Computed values

When cubic LaAgGaIn in #216 is calculated with PBEsol, the polycrystalline longitudinal sound velocity is 3.465 km s⁻¹, the polycrystalline transverse sound velocity is 1.565 km s⁻¹ and the Debye temperature (elastic) is 186.5 K.
When trigonal Li3CeBi2 in #164 is calculated with HSE06, the largest on-site spin moment is 1.012 μB.
When tetragonal In2AlNAs2 in #119 (biaxially strained by +1% in the (001) plane) is calculated with r²SCAN, the mean atomic volume is 22.0 A^3/atom.
We ran r²SCAN on cubic Ag2NaIrH6 in #225 and found that its formation energy from the elements is 0.01 eV/atom.
When hexagonal GdCuO2 in #194 ((0001) biaxial strain, ε∥ = -3%, ε⊥ = 0) is calculated with r²SCAN (remark: without LO-TO splitting), the highest-frequency Γ mode without LO–TO splitting is 769 1/cm.
When tetragonal GaAl2PAs2 in #119 is calculated with GFN1-xTB (tight binding), the mean atomic volume is 22.2 A^3/atom.
When tetragonal CaPdAuGa2 in #119 is calculated with PBEsol, the B0 is 82 GPa.
We ran PBEsol on cubic Mg6SnS8 in #225 and found that its electron effective mass is 0.32 mₑ.